HSE06 with spin–orbit coupling gives p-type conduction in Y6PdBr10 (yttrium palladium bromide) in P-1, No. 2 a peak relaxation-time-normalized power factor at 300 K of 7.1 ×10¹⁰ W/(m K² s), a peak relaxation-time-normalized power factor at 600 K of 12 ×10¹⁰ W/(m K² s) and a peak relaxation-time-normalized power factor at 900 K of 12 ×10¹⁰ W/(m K² s).

r2SCAN with spin–orbit coupling gives p-type conduction in CdS4Sc2 thiospinel a peak relaxation-time-normalized power factor at 300 K with S at least 100 μV K⁻¹ in absolute value of 13 ×10¹⁰ W/(m K² s).